Computed values

crystal  space group  case  theory  remark  result
NbW4S5Se5  -  Br substituting for Se (site 1 of 5) in a sheet, 1 in 10  DFT-HSE06  doubtful  work function φ 5.53 eV
ZnAgTi₄  -  thin (110)-oriented layer, approximately 8 Å thick, with Cu on the outermost Ag sites  DFT-HSE06  -  net magnetization 0.46 μB per atom
Li2Ta3N5  C2/m  (110) surface, 7.7 Å film  r2SCAN+D3(BJ)  -  ionization energy 2.95 eV
Cd3S2Se  Immm  neutral H interstitial, 30-atom cell  DFT-r2SCAN  -  maximum host-atom displacement 0.328 Å